Simulation summary

## hydroxylated monoclinic HfO2(001), with 7.6 bridging OH per nm², surface O atom (bonded to H and Hf, and to Hf of the adsorbate; 0.8 Å above the adsorbate-free surface's top heavy atom) beside the adsorbed product of the step O-H* + (O)2Hf(NEtMe)2* → (O)3Hf(NEtMe)* + HNEtMe (earlier: Hf(NEtMe)4 binds at O-H and loses NEtMe as HNEtMe, then the grafted group loses NEtMe as HNEtMe to another O-H), coverage 0.95 per nm²
r²SCAN+rVV10 results
remark: the product may have lower forms
r(O-H): 0.96 angstrom
r(O-Hf): 2.21 angstrom
d(O–Hf_ads): 2.09 angstrom